r2SCAN gives rhombohedral AlInO6SnSr in R3 ((11-20) in-plane biaxial strain of -2%) a volume of 14.0 Å^3/atom.
LDA gives tetragonal Ga4Sb2SnTe in I-42m (remark: without LO-TO splitting) a top zone-centre optical mode of 241 cm^-1.
PET-OMat-S (machine-learned potential) predicts that tetragonal CoRuY4 in I422 has a C44 of 4.52 GPa and a Poisson's ratio (Hill) of 0.403.
PBEsol predicts that tetragonal C3GeSi4 in I-42m (-0.5% uniaxial strain parallel to [110]) has a volume of 12.5 Å^3/atom.
PET-OMat-S+D3(BJ) (machine-learned potential) predicts that Rb2TiCl4Br2 in I4/mmm (+1.6% biaxial strain in the (001) plane) has a lowest zone-center optical phonon frequency (negative if imaginary) of 23.41 cm^-1.
PBEsol gives cubic AlGaNi2 in Fm-3m a resistivity ρ at 300 K of 7.4 uOhm cm.
WC predicts that trigonal N4NbRu2Ta in P3m1 has a computed band gap of 0.00 eV.
Experimentally, MgO4W (P2/c) has a static permittivity of 18 (298 K, component eps11, 5-500 kHz). PBEsol predicts that orthorhombic MgO4W in Cmcm has a static relative permittivity of 6.5.